Computed values

β-Si3N4(0001) with 6.0 NH2 and 6.0 NH per nm², reaction Fe(CO)5 → Fe(CO)4* + CO (neutral ligand's displacement), 1.50 nm² cell by r2SCAN+rVV10 → Fe-N distance at the transition state (a bond that the reaction forms) 2.59 Å, Fe-C distance at the transition state (a bond that the reaction breaks) 2.35 Å, lower bound on the transition state's imaginary frequency 194 cm-1